NbMoS2Se2 (P-6m2), W(Mo), sublattice concentration 1/4; TPSS (remark: doubtful: the cells may differ in a second way, such as a distortion that only some of them made, so their differences needn't come from the stated change); density of states within about 0.4 eV of the Fermi level 0.470 states/eV per atom
La4Au3Ag (Pm), Cd substituting for Ag, 1 in 4; r2SCAN meta-GGA; density of states within about 0.4 eV of the Fermi level 0.859 states/eV per atom
Ir7Al (Fm-3m), neutral Ir vacancy (next to 12 Ir), 32-atom cell; revTPSS; density of states within about 0.4 eV of the Fermi level 0.772 states/eV per atom
A15 Nb3Ir, Pt(Ir), sublattice concentration 1/8; MN15-L; density of states within about 0.4 eV of the Fermi level 0.821 states/eV per atom